{"formula": "rs-MgO (16-f.u. supercell, 8 Mg replaced with Cd)", "case": "one quasi-random cell, stress-free, space group P1, pseudocubic axes a ≤ b ≤ c", "xc": "GGA-PBEsol", "remark": "not checked against measurements; includes local shifts around the defects", "mean Mg polar displacement ⟨ua⟩ [Å]": 0.002, "average polar shift of Mg in the b direction [Å]": 0.002, "mean polar off-centring of magnesium along the c axis [Å]": 0.004, "polarization P from ionic displacements and formal charges [μC cm⁻²]": 0.1}